Calculations on a RuCu(11-20) slab [P-6m2] (7.8 Å film) with r²SCAN+rVV10 (remark: doubtful) yield a density of states within about 0.2 eV of the Fermi level of 1.224 states/eV per atom.
Calculations on the (100) surface of CaPt2AlGe [P4/nmm] (8.2 Å film) with rMS-RPBEl yield a density of states within about 0.2 eV of the Fermi level of 0.466 states/eV per atom.
Calculations on the (10-10) surface of Fe7Co2 [P-3m1] (10.3 Å film) with HSE03 yield a density of states within about 0.2 eV of the Fermi level of 0.352 states/eV per atom, a spin polarisation near the Fermi level of -30.49 % and a largest spin moment on one atom of 3.247 μB.
With LDA, we obtain for a Ti6CSb2(111) slab [Fm-3m] (4.8 Å film) a density of states within about 0.2 eV of the Fermi level of 1.375 states/eV per atom.
With HSE06, we obtain for Sc5BiSe4 [Immm] a density of states within about 0.2 eV of the Fermi level of 0.463 states/eV per atom.
With HSE06, we obtain for a MgGa2(0001) slab [P63/mmc] (13.6 Å film) (remark: doubtful) a density of states within about 0.2 eV of the Fermi level of 0.326 states/eV per atom.
Calculations on a (001) film of Au2SnBi (about 8 Å thick ({10-10} on the underlying hexagonal axes), with In for the outermost Bi) with LDA (VWN) yield a density of states within about 0.2 eV of the Fermi level of 0.467 states/eV per atom.
Calculations on a Hf2ZrN2(11-20) slab [R3m] (11.2 Å film) with vdW-DF-cx yield a density of states within about 0.2 eV of the Fermi level of 0.615 states/eV per atom.
Calculations on a (100) film of IrB (about 8 Å thick, with Rh for the outermost Ir) with PBEsol yield a density of states within about 0.2 eV of the Fermi level of 0.551 states/eV per atom.
With r²SCAN, we obtain for a NiCuAl2(110) slab [P4/mmm] (4.1 Å film) a density of states within about 0.2 eV of the Fermi level of 0.322 states/eV per atom.
Calculations on TaPt5 [Cmmm] with PBEsol yield a density of states within about 0.2 eV of the Fermi level of 0.730 states/eV per atom.
With optB88-vdW, we obtain for a La2Rh2Zn(001) slab [C2/c] (11.5 Å film) a density of states within about 0.2 eV of the Fermi level of 0.658 states/eV per atom.
Calculations on a PtAu5Ag4(101) slab [P4/mmm] (11.3 Å film) with LDA (remark: doubtful) yield a density of states within about 0.2 eV of the Fermi level of 0.428 states/eV per atom.
With r²SCAN, we obtain for a ZrMnGe(010) slab [Pnma] (7.4 Å film) a density of states within about 0.2 eV of the Fermi level of 0.665 states/eV per atom, a spin polarisation near the Fermi level of -10.74 % and a largest spin moment on one atom of 3.769 μB.
With HSE06, we obtain for a (110) film of Ag3CuAl2 (about 9 Å thick (on the ordered crystal's own axes), with Au for the outermost Ag) (remark: doubtful) a density of states within about 0.2 eV of the Fermi level of 0.230 states/eV per atom.
Calculations on a Pd3PtGe2(001) slab [C2/c] (5.7 Å film) with HSE06 yield a density of states within about 0.2 eV of the Fermi level of 0.412 states/eV per atom.
With vdW-DF3-opt2, we obtain for a MgYZn(10-10) slab [P-62m] (12.9 Å film) a density of states within about 0.2 eV of the Fermi level of 0.984 states/eV per atom.
With HSE06, we obtain for a ZrCuGe(001) slab [Pnma] (7.3 Å film) a density of states within about 0.2 eV of the Fermi level of 0.516 states/eV per atom.
With r²SCAN, we obtain for the (11-20) surface of Ca4Ag2ZnGa [R-3m] (12.8 Å film) a density of states within about 0.2 eV of the Fermi level of 0.631 states/eV per atom.
With PBEsol, we obtain for a TiV2(110) slab [I4/mmm] (6.4 Å film) a density of states within about 0.2 eV of the Fermi level of 1.784 states/eV per atom.
Calculations on an YTi2Ir2(100) slab [I4/mmm] (8.4 Å film) with HSE06 yield a density of states within about 0.2 eV of the Fermi level of 0.841 states/eV per atom.
With HSE03, we obtain for a Ta5Rh4Pd(101) slab [P4/mmm] (11.2 Å film) a density of states within about 0.2 eV of the Fermi level of 0.679 states/eV per atom.
Calculations on the (100) surface of CuSn4 [P4/nbm] (6.3 Å film) with r²SCAN (remark: doubtful) yield a density of states within about 0.2 eV of the Fermi level of 0.343 states/eV per atom.
With r²SCAN+D4, we obtain for a Ba3Sr4(101) slab [I4/mmm] (9.5 Å film) a density of states within about 0.2 eV of the Fermi level of 1.535 states/eV per atom.